DFT results

| Formula | Space group | System | Functional | Adsorption energy of CO by RPBE [eV] |
|---|---|---|---|---|
| Ti4CN3 | I4/mmm | (100) surface | RPBE | -0.55 |